Simulation summary

a-InGaZnO4 at a low density of 5.24 g/cm³, O atom (bonded to 2 In and 2 Zn; 3.43 Å from the defect) at interstitial H (charge -1; as a hydroxyl; nearest metals Zn at 2.7 Å, In at 2.8 Å, Ga at 2.8 Å, In at 3.0 Å and Zn at 3.1 Å)
functional: HSE06 on r²SCAN geometries
remark: such values missed their lab check; a learned potential made the glass; metals trap two of the electrons, and in HSE06 such forms are almost never as stable as charge +1; includes a lasting rearrangement of the glass
quadrupole coupling C_Q of ¹⁷O: 1.90 MHz